Computed values

At the r2SCAN level, CaNiCu₂Ga₄ (space group R-3m) shows a position of the reflectivity dip of 510 nm and a reflectance at the dip minimum of 47 %.
According to r2SCAN, Hf₂Rh₅Au (space group Pbam) has a position of the reflectivity dip of 610 nm and a reflectance at the dip minimum of 44 %.
At the r2SCAN level, CaCuSn2 (space group Cmcm) shows a position of the reflectivity dip of 470 nm and a reflectance at the dip minimum of 49 %.
According to r2SCAN, Rh₄Zn₃Ga (space group P4/mmm) has a position of the reflectivity dip of 610 nm and a reflectance at the dip minimum of 47 %.
At the r2SCAN level, Ti₄CuSnN₂ (space group P-6m2) shows a position of the reflectivity dip of 660 nm and a reflectance at the dip minimum of 50 %.
According to r2SCAN, In₁₂GaBi₃ (space group P4/mmm) has a position of the reflectivity dip of 580 nm and a reflectance at the dip minimum of 79 %.
At the r2SCAN level, Ta₅Ru₆In (space group P2/m) shows a position of the reflectivity dip of 690 nm and a reflectance at the dip minimum of 51 %.
According to r2SCAN, Ca₈Au₂N₃ (space group C2/m) has a position of the reflectivity dip of 670 nm and a reflectance at the dip minimum of 12 %.
According to r2SCAN, L12 MnPd3 (space group Pm-3m) has a position of the reflectivity dip of 620 nm and a reflectance at the dip minimum of 56 %.
According to r2SCAN, SrTaRuAs₂ (space group I-4m2) has a position of the reflectivity dip of 620 nm and a reflectance at the dip minimum of 36 %.
According to r2SCAN, HfZrBiAs (space group P63mc) has a position of the reflectivity dip of 670 nm and a reflectance at the dip minimum of 44 %.
At the r2SCAN level, Mg₄Au (space group I4/m) shows a position of the reflectivity dip of 650 nm and a reflectance at the dip minimum of 81 %.